Simulation summary

PET-OMat-S (machine-learned potential) gives VPd$_{2}$Ge in I4/mmm, tetragonal (remark: not the ground state) a stiffness matrix element C44 of 35.82 GPa and a Poisson's ratio (Voigt–Reuss–Hill average) of 0.418.
HISS predicts that CrTi3P4 in P2/m (remark: not the ground state) has a net magnetic moment μ of 0.49 μB per atom.